a-GaZnO (Ga:Zn = 1:1), O atom (bonded to 2 Ga and 1 Zn at 1.80 to 1.96 Å), undefected host, quenched structure no. 5 / r2SCAN with semicore states (remark: such values missed their lab check; a learned potential made the glass) / ¹⁷O quadrupolar coupling constant C_Q: 4.94 MHz